Simulation summary

formula; symmetry; system; functional; result
HfPtSi; Pnma; Ag substituting for Pt, 1 in 8; PBE; "cell length a 6.598 angstrom; cell parameter along the b axis 3.917 angstrom; c lattice constant 7.589 angstrom; average bond length at the dopant site (4 nearest neighbors) 2.557 angstrom; atomic volume change ΔΩ/Ω0 0.715 %"
η-Zr4Ru2N; -; Ti substituting for Zr (6-fold site), 1 out of 16; r²SCAN; "cell length a 12.31 angstrom; average bond length at the dopant site (6 nearest neighbors) 2.628 angstrom; atomic volume change ΔΩ/Ω0 -1.280 %"